DFT results

* CdI2-type MgI2, isolated sheet, 1 layer: DFT-LDA valence band maximum below the vacuum level 6.48 eV
* SnAl2CaO6 [R-3, rhombohedral]: DFT (PBEsol) ΔEf -2.71 eV/atom
* rhombohedral NbNaO3(11-20) slab [R3c, rhombohedral], 10.8 Å film: HSE06@PBE CBM depth below vacuum 3.17 eV
* NiRuGeSi [Pmn2_1, orthorhombic]: DFT (PBEsol) (remark: without LO-TO splitting) maximum zone-center phonon frequency (no LO-TO splitting) 476 1/cm